## Al3Fe2Mn, film with its surfaces parallel to the (101) planes, approximately 8 Å thick, {310} in cubic notation, with indium replacing the outermost aluminum
DFT-PBEsol results
work function Φ: 4.22 eV

## IrSr2, film with its surfaces parallel to the (110) planes, approximately 8 Å thick, with Rh on the outermost Ir sites
PBEsol+SOC results
work function Φ: 2.86 eV

## trigonal C3NbTi2(10-10) slab (P-3m1), 5.3 Å thick layer
DFT (r2SCAN) results
work function Φ: 3.92 eV

## tetragonal S5Sn4(001) slab (I4/m), 5.5 Å thick layer
DFT-PBEsol results
work function Φ: 4.64 eV

## tetragonal Bi2Ga(110) slab (I4/mmm), 13.2 Å thick layer
DFT (LDA) results
work function Φ: 4.27 eV

## RuRh8, (100) film, about 8 Å thick ({110} on the underlying cubic axes)
DFT (r2SCAN) results
work function Φ: 4.39 eV

## Au2AgZn4 (R-3m), (0001) surface, 20.7 Å film
HSE12s results
work function Φ: 4.05 eV

## orthorhombic Co2Ga8Mn(110) slab (Cmmm), 6.4 Å thick layer
DFT (r2SCAN) results
remark: doubtful
work function Φ: 4.30 eV

## VTaO4 (P21/c), (010) surface, 7.0 Å film
DFT-PBEsol results
work function Φ: 5.25 eV

## SrMgZnGe2 (I-4m2), (100) surface, 10.9 Å film
AM05 results
work function Φ: 2.94 eV

## Ba2Pt2In (C2/c), (100) surface, 10.1 Å film
DFT (r2SCAN) results
work function Φ: 2.26 eV

## orthorhombic NiRh4(001) slab (Immm), 13.2 Å thick layer
hybrid DFT (HSE06) results
work function Φ: 4.82 eV

## tetragonal AuBaNiSn2(100) slab (P4/nmm), 9.4 Å thick layer
r2SCAN+rVV10 results
work function Φ: 3.73 eV

## tetragonal Ca2InPd(110) slab (P4/mmm), 5.0 Å thick layer
hybrid DFT (HSE06) results
work function Φ: 3.08 eV

## cubic AgCaGaMg(110) slab (F-43m), 7.3 Å thick layer
DFT-PBEsol results
work function Φ: 3.55 eV

## Au5LaY4, film with its surfaces parallel to the (110) planes, approximately 10 Å thick, with Ni on the outermost Au sites
DFT-PBEsol results
work function Φ: 3.00 eV